Relaxed structures from a DFT study of these cases, among others:
- the reaction 1/2 H2(g) → H(surface) on initially bare Ge(100), with buckled dimers (p(2×2)), after adsorbing 1.6 H per nm²
- the reaction H(g) → H(surface) on initially bare Ge(100), with buckled dimers (p(2×2)), after adsorbing 1.6 H per nm²
- the removal of one surface atom as GeH(g) on initially bare Ge(100), with buckled dimers (p(2×2)), after adsorbing 1.6 H per nm²
- the removal of one surface atom as GeH2(g) on initially bare Ge(100), with buckled dimers (p(2×2)), after adsorbing 1.6 H per nm²
- the removal of one surface atom as Ge(g) on bare Ge(100), with buckled dimers (p(2×2))
- the reaction 1/2 H2(g) → H(surface) on initially bare Ge(100), with buckled dimers (p(2×2)), after adsorbing 3.1 H per nm²
- the reaction H(g) → H(surface) on initially bare Ge(100), with buckled dimers (p(2×2)), after adsorbing 3.1 H per nm²
- the removal of one surface atom as GeH(g) on initially bare Ge(100), with buckled dimers (p(2×2)), after adsorbing 3.1 H per nm²

They can include metastable forms and reference structures, such as a clean host or a free molecule. Learned potentials proposed many of the starting structures, and made any amorphous part.

The surface at one coverage (Ge56H18), relaxed in r2SCAN+rVV10 with the first 32 atoms held:
74
Lattice="11.3135 0 0 0 11.3135 0 0 0 29" pbc="T T F"
H 3.683 0.842 2.007
H 9.322 0.855 2
H 4.815 1.974 2.007
H 10.459 1.992 2
H 0.855 3.665 2
H 6.498 3.683 2.007
H 1.992 4.802 2
H 7.63 4.815 2.007
H 3.665 6.511 2
H 9.34 6.498 2.007
H 4.802 7.649 2
H 10.472 7.63 2.007
H 0.842 9.34 2.007
H 6.511 9.322 2
H 1.974 10.472 2.007
H 7.649 10.459 2
Ge 2.828 0 2.938
Ge 8.485 0 2.938
Ge 0 2.828 2.938
Ge 5.657 2.828 2.938
Ge 2.828 5.657 2.938
Ge 8.485 5.657 2.938
Ge 0 8.485 2.938
Ge 5.657 8.485 2.938
Ge 1.414 1.414 4.353
Ge 7.071 1.414 4.353
Ge 4.243 4.243 4.353
Ge 9.899 4.243 4.353
Ge 1.414 7.071 4.353
Ge 7.071 7.071 4.353
Ge 4.243 9.899 4.353
Ge 9.899 9.899 4.353
Ge 11.277 0.036 5.76
Ge 2.811 2.845 5.761
Ge 8.502 2.816 5.759
Ge 0.043 5.614 5.764
Ge 5.621 5.693 5.76
Ge 2.841 8.468 5.759
Ge 8.477 8.493 5.764
Ge 5.689 11.281 5.758
Ge 4.255 1.402 7.08
Ge 7.058 4.256 7.08
Ge 9.923 7.049 7.091
Ge 1.402 9.914 7.079
Ge 9.893 1.438 7.261
Ge 1.43 4.226 7.275
Ge 4.218 7.078 7.261
Ge 7.083 9.887 7.253
Ge 2.796 0.025 8.447
Ge 5.633 2.862 8.448
Ge 8.479 5.657 8.475
Ge 0.001 8.492 8.476
Ge 0.009 2.816 8.741
Ge 2.841 5.647 8.741
Ge 5.662 8.476 8.705
Ge 8.494 11.308 8.705
Ge 6.982 1.468 10
Ge 4.186 9.987 9.999
Ge 1.433 1.268 10.056
Ge 4.389 4.223 10.057
Ge 9.938 4.399 10.068
Ge 7.035 6.922 10.07
Ge 1.256 7.029 10.069
Ge 10.047 9.935 10.07
Ge 7.78 3.603 10.869
Ge 9.177 7.792 10.852
Ge 2.051 9.188 10.869
Ge 3.304 2.353 11.225
Ge 5.066 0.588 11.26
Ge 6.045 5.239 11.668
Ge 10.867 6.1 11.679
Ge 0.418 10.925 11.668
H 5.486 0.169 12.679
H 2.979 2.677 12.695

The surface at one coverage (Ge56H20), relaxed in r2SCAN+rVV10 with the first 32 atoms held:
76
Lattice="11.3135 0 0 0 11.3135 0 0 0 29" pbc="T T F"
H 3.683 0.842 2.007
H 9.322 0.855 2
H 4.815 1.974 2.007
H 10.459 1.992 2
H 0.855 3.665 2
H 6.498 3.683 2.007
H 1.992 4.802 2
H 7.63 4.815 2.007
H 3.665 6.511 2
H 9.34 6.498 2.007
H 4.802 7.649 2
H 10.472 7.63 2.007
H 0.842 9.34 2.007
H 6.511 9.322 2
H 1.974 10.472 2.007
H 7.649 10.459 2
Ge 2.828 0 2.938
Ge 8.485 0 2.938
Ge 0 2.828 2.938
Ge 5.657 2.828 2.938
Ge 2.828 5.657 2.938
Ge 8.485 5.657 2.938
Ge 0 8.485 2.938
Ge 5.657 8.485 2.938
Ge 1.414 1.414 4.353
Ge 7.071 1.414 4.353
Ge 4.243 4.243 4.353
Ge 9.899 4.243 4.353
Ge 1.414 7.071 4.353
Ge 7.071 7.071 4.353
Ge 4.243 9.899 4.353
Ge 9.899 9.899 4.353
Ge 11.283 0.031 5.759
Ge 2.812 2.845 5.763
Ge 8.503 2.81 5.757
Ge 0.032 5.625 5.761
Ge 5.626 5.688 5.759
Ge 2.846 8.467 5.757
Ge 8.469 8.502 5.763
Ge 5.689 11.282 5.761
Ge 4.256 1.402 7.088
Ge 7.064 4.25 7.079
Ge 9.912 7.059 7.088
Ge 1.407 9.906 7.079
Ge 9.887 1.426 7.257
Ge 1.421 4.236 7.266
Ge 4.23 7.083 7.258
Ge 7.077 9.893 7.266
Ge 2.787 0.028 8.454
Ge 5.63 2.87 8.454
Ge 8.444 5.685 8.454
Ge 11.286 8.526 8.454
Ge 0.01 2.81 8.723
Ge 2.847 5.646 8.723
Ge 5.667 8.466 8.723
Ge 8.504 11.303 8.723
Ge 6.972 1.463 10.008
Ge 9.849 4.341 10.007
Ge 1.315 7.119 10.008
Ge 4.192 9.997 10.007
Ge 1.426 1.275 10.066
Ge 4.381 4.23 10.066
Ge 7.083 6.932 10.066
Ge 10.038 9.887 10.066
Ge 7.7 3.611 10.893
Ge 2.044 9.268 10.893
Ge 3.295 2.362 11.233
Ge 8.951 8.018 11.233
Ge 5.057 0.598 11.268
Ge 10.714 6.255 11.268
Ge 6.019 5.294 11.665
Ge 0.363 10.951 11.665
H 5.473 0.182 12.688
H 2.967 2.689 12.701
H 11.13 5.839 12.688
H 8.624 8.346 12.701

The surface at one coverage (Ge56H22), relaxed in r2SCAN+rVV10 with the first 32 atoms held:
78
Lattice="11.3135 0 0 0 11.3135 0 0 0 29" pbc="T T F"
H 3.683 0.842 2.007
H 9.322 0.855 2
H 4.815 1.974 2.007
H 10.459 1.992 2
H 0.855 3.665 2
H 6.498 3.683 2.007
H 1.992 4.802 2
H 7.63 4.815 2.007
H 3.665 6.511 2
H 9.34 6.498 2.007
H 4.802 7.649 2
H 10.472 7.63 2.007
H 0.842 9.34 2.007
H 6.511 9.322 2
H 1.974 10.472 2.007
H 7.649 10.459 2
Ge 2.828 0 2.938
Ge 8.485 0 2.938
Ge 0 2.828 2.938
Ge 5.657 2.828 2.938
Ge 2.828 5.657 2.938
Ge 8.485 5.657 2.938
Ge 0 8.485 2.938
Ge 5.657 8.485 2.938
Ge 1.414 1.414 4.353
Ge 7.071 1.414 4.353
Ge 4.243 4.243 4.353
Ge 9.899 4.243 4.353
Ge 1.414 7.071 4.353
Ge 7.071 7.071 4.353
Ge 4.243 9.899 4.353
Ge 9.899 9.899 4.353
Ge 5.635 0.018 5.761
Ge 2.854 2.801 5.76
Ge 8.464 2.85 5.758
Ge 5.675 5.639 5.757
Ge 11.295 5.678 5.761
Ge 2.799 8.515 5.762
Ge 8.512 8.46 5.76
Ge 0.023 11.29 5.76
Ge 9.899 1.415 7.082
Ge 1.419 4.236 7.086
Ge 4.237 7.076 7.084
Ge 7.078 9.895 7.086
Ge 7.066 4.247 7.246
Ge 4.235 1.401 7.261
Ge 9.912 7.078 7.261
Ge 1.408 9.906 7.268
Ge 8.483 0.005 8.446
Ge 11.308 2.83 8.446
Ge 2.803 5.692 8.457
Ge 5.622 8.511 8.457
Ge 5.663 2.823 8.7
Ge 8.491 5.65 8.7
Ge 0.012 8.48 8.74
Ge 2.833 11.301 8.74
Ge 7.146 1.331 10.004
Ge 1.324 1.498 10.003
Ge 9.983 4.168 10.004
Ge 4.146 4.284 10.011
Ge 7.028 7.168 10.011
Ge 9.815 9.989 10.003
Ge 1.561 7.058 10.068
Ge 4.255 9.752 10.068
Ge 4.881 6.431 10.893
Ge 10.771 0.542 11.267
Ge 9.007 2.307 11.262
Ge 2.249 3.38 11.269
Ge 0.519 5.176 11.251
Ge 7.934 9.064 11.268
Ge 6.137 10.794 11.25
Ge 3.201 8.113 11.667
H 11.147 0.166 12.71
H 8.627 2.687 12.703
H 2.665 3.002 12.7
H 0.134 5.498 12.706
H 8.311 8.648 12.7
H 5.815 11.179 12.705

The surface at one coverage (Ge56H24), relaxed in r2SCAN+rVV10 with the first 32 atoms held:
80
Lattice="11.3135 0 0 0 11.3135 0 0 0 29" pbc="T T F"
H 3.683 0.842 2.007
H 9.322 0.855 2
H 4.815 1.974 2.007
H 10.459 1.992 2
H 0.855 3.665 2
H 6.498 3.683 2.007
H 1.992 4.802 2
H 7.63 4.815 2.007
H 3.665 6.511 2
H 9.34 6.498 2.007
H 4.802 7.649 2
H 10.472 7.63 2.007
H 0.842 9.34 2.007
H 6.511 9.322 2
H 1.974 10.472 2.007
H 7.649 10.459 2
Ge 2.828 0 2.938
Ge 8.485 0 2.938
Ge 0 2.828 2.938
Ge 5.657 2.828 2.938
Ge 2.828 5.657 2.938
Ge 8.485 5.657 2.938
Ge 0 8.485 2.938
Ge 5.657 8.485 2.938
Ge 1.414 1.414 4.353
Ge 7.071 1.414 4.353
Ge 4.243 4.243 4.353
Ge 9.899 4.243 4.353
Ge 1.414 7.071 4.353
Ge 7.071 7.071 4.353
Ge 4.243 9.899 4.353
Ge 9.899 9.899 4.353
Ge 11.292 0.021 5.757
Ge 8.509 2.805 5.757
Ge 2.804 2.853 5.757
Ge 0.021 5.636 5.758
Ge 5.636 5.678 5.758
Ge 2.852 8.461 5.757
Ge 8.461 8.509 5.757
Ge 5.678 11.293 5.758
Ge 4.242 1.416 7.078
Ge 7.073 4.242 7.078
Ge 9.898 7.073 7.078
Ge 1.416 9.899 7.078
Ge 9.901 1.414 7.253
Ge 1.413 4.245 7.253
Ge 4.244 7.07 7.253
Ge 7.07 9.901 7.253
Ge 2.828 0.002 8.436
Ge 5.657 2.83 8.436
Ge 8.485 5.658 8.436
Ge 0 8.486 8.436
Ge 8.485 0.001 8.711
Ge 0 2.83 8.711
Ge 2.828 5.658 8.711
Ge 5.657 8.486 8.711
Ge 1.499 1.332 9.995
Ge 6.988 1.5 9.994
Ge 4.327 4.16 9.995
Ge 9.816 4.328 9.995
Ge 7.155 6.989 9.995
Ge 1.331 7.157 9.994
Ge 9.984 9.817 9.995
Ge 4.159 9.985 9.994
Ge 5.125 0.534 11.253
Ge 3.36 2.299 11.253
Ge 7.953 3.363 11.253
Ge 6.188 5.127 11.254
Ge 10.782 6.191 11.253
Ge 9.017 7.955 11.253
Ge 2.296 9.02 11.252
Ge 0.531 10.784 11.254
H 5.504 0.157 12.695
H 2.982 2.677 12.696
H 8.332 2.985 12.696
H 5.81 5.505 12.696
H 11.16 5.813 12.696
H 8.639 8.333 12.696
H 2.675 8.642 12.695
H 0.153 11.162 12.696

The surface at one coverage (Ge56H26), relaxed in r2SCAN+rVV10 with the first 32 atoms held:
82
Lattice="11.3135 0 0 0 11.3135 0 0 0 29" pbc="T T F"
H 3.683 0.842 2.007
H 9.322 0.855 2
H 4.815 1.974 2.007
H 10.459 1.992 2
H 0.855 3.665 2
H 6.498 3.683 2.007
H 1.992 4.802 2
H 7.63 4.815 2.007
H 3.665 6.511 2
H 9.34 6.498 2.007
H 4.802 7.649 2
H 10.472 7.63 2.007
H 0.842 9.34 2.007
H 6.511 9.322 2
H 1.974 10.472 2.007
H 7.649 10.459 2
Ge 2.828 0 2.938
Ge 8.485 0 2.938
Ge 0 2.828 2.938
Ge 5.657 2.828 2.938
Ge 2.828 5.657 2.938
Ge 8.485 5.657 2.938
Ge 0 8.485 2.938
Ge 5.657 8.485 2.938
Ge 1.414 1.414 4.353
Ge 7.071 1.414 4.353
Ge 4.243 4.243 4.353
Ge 9.899 4.243 4.353
Ge 1.414 7.071 4.353
Ge 7.071 7.071 4.353
Ge 4.243 9.899 4.353
Ge 9.899 9.899 4.353
Ge 5.669 0 5.762
Ge 11.293 0.021 5.759
Ge 2.825 2.845 5.761
Ge 8.514 2.8 5.762
Ge 0 5.644 5.762
Ge 5.631 5.682 5.762
Ge 2.852 8.461 5.759
Ge 8.469 8.489 5.762
Ge 4.269 1.444 7.137
Ge 7.072 4.241 7.08
Ge 9.869 7.044 7.137
Ge 1.415 9.898 7.085
Ge 1.413 4.244 7.211
Ge 7.069 9.901 7.211
Ge 9.905 1.409 7.262
Ge 4.24 7.074 7.263
Ge 2.832 0.003 8.451
Ge 5.704 2.875 8.521
Ge 8.439 5.609 8.521
Ge 11.311 8.482 8.451
Ge 0.032 2.84 8.686
Ge 2.797 5.644 8.686
Ge 5.67 8.517 8.686
Ge 8.473 11.281 8.686
Ge 1.5 1.336 10.004
Ge 7.023 1.455 10.016
Ge 4.284 4.192 10.017
Ge 9.859 4.291 10.016
Ge 7.121 7.03 10.017
Ge 1.33 7.149 10.004
Ge 9.978 9.814 10.004
Ge 4.165 9.984 10.004
Ge 5.129 0.53 11.272
Ge 3.361 2.299 11.273
Ge 10.783 6.184 11.272
Ge 9.015 7.953 11.273
Ge 2.297 9.017 11.26
Ge 0.53 10.783 11.259
Ge 8.562 2.752 11.387
Ge 5.554 5.76 11.384
H 4.54 6.773 11.942
H 9.553 1.761 12.021
H 7.844 3.47 12.533
H 6.228 5.085 12.581
H 5.496 0.152 12.718
H 2.982 2.665 12.718
H 11.161 5.817 12.718
H 8.648 8.331 12.718
H 2.667 8.646 12.706
H 0.158 11.155 12.705

The surface at one coverage (Ge56H28), relaxed in r2SCAN+rVV10 with the first 32 atoms held:
84
Lattice="11.3135 0 0 0 11.3135 0 0 0 29" pbc="T T F"
H 3.683 0.842 2.007
H 9.322 0.855 2
H 4.815 1.974 2.007
H 10.459 1.992 2
H 0.855 3.665 2
H 6.498 3.683 2.007
H 1.992 4.802 2
H 7.63 4.815 2.007
H 3.665 6.511 2
H 9.34 6.498 2.007
H 4.802 7.649 2
H 10.472 7.63 2.007
H 0.842 9.34 2.007
H 6.511 9.322 2
H 1.974 10.472 2.007
H 7.649 10.459 2
Ge 2.828 0 2.938
Ge 8.485 0 2.938
Ge 0 2.828 2.938
Ge 5.657 2.828 2.938
Ge 2.828 5.657 2.938
Ge 8.485 5.657 2.938
Ge 0 8.485 2.938
Ge 5.657 8.485 2.938
Ge 1.414 1.414 4.353
Ge 7.071 1.414 4.353
Ge 4.243 4.243 4.353
Ge 9.899 4.243 4.353
Ge 1.414 7.071 4.353
Ge 7.071 7.071 4.353
Ge 4.243 9.899 4.353
Ge 9.899 9.899 4.353
Ge 5.67 0 5.759
Ge 11.3 0 5.759
Ge 2.826 2.844 5.758
Ge 8.505 2.823 5.764
Ge 0.003 5.639 5.764
Ge 5.654 5.674 5.764
Ge 2.831 8.469 5.759
Ge 8.465 8.491 5.764
Ge 4.271 1.445 7.134
Ge 7.105 4.275 7.138
Ge 9.865 7.039 7.138
Ge 1.385 9.869 7.133
Ge 9.904 1.409 7.211
Ge 1.418 4.24 7.21
Ge 4.239 7.074 7.211
Ge 7.066 9.905 7.211
Ge 2.829 -0.001 8.447
Ge 5.708 2.88 8.523
Ge 11.263 8.433 8.523
Ge 8.486 0 8.647
Ge 0.026 2.802 8.643
Ge 2.829 5.656 8.646
Ge 8.486 5.656 8.612
Ge 5.631 8.51 8.644
Ge 1.496 1.332 9.993
Ge 7.026 1.452 10.006
Ge 4.281 4.197 10.006
Ge 9.909 4.234 10.022
Ge 1.377 7.115 10.005
Ge 7.063 7.078 10.023
Ge 9.945 9.861 10.006
Ge 4.161 9.981 9.994
Ge 5.128 0.53 11.257
Ge 3.357 2.3 11.256
Ge 2.299 9.013 11.256
Ge 0.529 10.784 11.257
Ge 8.587 2.709 11.387
Ge 0.106 5.568 11.389
Ge 5.541 5.755 11.388
Ge 8.374 8.614 11.386
H 9.566 1.691 11.997
H 1.11 4.602 12.039
H 4.527 6.731 12.007
H 7.385 9.64 11.966
H 7.9 3.431 12.55
H 6.268 5.061 12.543
H 10.673 6.278 12.522
H 9.044 7.91 12.568
H 5.486 0.159 12.706
H 2.984 2.66 12.705
H 2.671 8.653 12.705
H 0.17 11.155 12.706

The surface at one coverage (Ge56H32), relaxed in r2SCAN+rVV10 with the first 32 atoms held:
88
Lattice="11.3135 0 0 0 11.3135 0 0 0 29" pbc="T T F"
H 3.683 0.842 2.007
H 9.322 0.855 2
H 4.815 1.974 2.007
H 10.459 1.992 2
H 0.855 3.665 2
H 6.498 3.683 2.007
H 1.992 4.802 2
H 7.63 4.815 2.007
H 3.665 6.511 2
H 9.34 6.498 2.007
H 4.802 7.649 2
H 10.472 7.63 2.007
H 0.842 9.34 2.007
H 6.511 9.322 2
H 1.974 10.472 2.007
H 7.649 10.459 2
Ge 2.828 0 2.938
Ge 8.485 0 2.938
Ge 0 2.828 2.938
Ge 5.657 2.828 2.938
Ge 2.828 5.657 2.938
Ge 8.485 5.657 2.938
Ge 0 8.485 2.938
Ge 5.657 8.485 2.938
Ge 1.414 1.414 4.353
Ge 7.071 1.414 4.353
Ge 4.243 4.243 4.353
Ge 9.899 4.243 4.353
Ge 1.414 7.071 4.353
Ge 7.071 7.071 4.353
Ge 4.243 9.899 4.353
Ge 9.899 9.899 4.353
Ge 0.004 0.012 5.762
Ge 5.655 0.009 5.766
Ge 2.822 2.834 5.763
Ge 8.49 2.808 5.762
Ge 5.635 5.662 5.762
Ge 11.304 5.659 5.761
Ge 2.85 8.478 5.761
Ge 8.486 8.487 5.752
Ge 7.033 4.209 7.13
Ge 1.455 9.926 7.139
Ge 4.24 1.43 7.179
Ge 9.907 1.409 7.207
Ge 1.4 4.24 7.176
Ge 4.24 7.071 7.219
Ge 9.884 7.07 7.165
Ge 7.087 9.907 7.163
Ge 8.431 5.608 8.514
Ge 0.042 8.511 8.499
Ge 2.849 0.013 8.595
Ge 0.001 2.839 8.628
Ge 5.656 2.822 8.61
Ge 2.796 5.635 8.614
Ge 5.713 8.492 8.594
Ge 8.509 11.278 8.62
Ge 1.419 1.396 10.021
Ge 7.107 1.415 10.001
Ge 4.236 4.244 10.027
Ge 9.848 4.276 9.987
Ge 1.294 7.033 9.967
Ge 7.111 7.032 10
Ge 9.957 9.823 9.994
Ge 4.339 9.962 9.968
H 2.131 7.885 10.93
H 3.475 9.095 10.886
Ge 5.405 5.929 11.349
Ge 10.747 6.149 11.252
Ge 9.005 7.944 11.258
Ge 2.7 2.942 11.397
Ge 8.343 2.983 11.366
Ge 0.039 11.242 11.401
Ge 5.823 11.23 11.388
H 4.352 7.009 11.65
H 7.31 3.955 11.943
H 1.697 3.932 12.013
H 6.802 10.24 12.039
H 10.389 0.837 12.176
H 5.08 0.642 12.512
H 3.41 2.236 12.556
H 9.034 2.332 12.564
H 5.904 5.418 12.702
H 11.133 5.791 12.696
H 8.651 8.316 12.708
H 2.752 10.127 12.951
Ge 1.241 10.046 13.135
H 0.824 8.577 13.156
H 0.883 10.668 14.483
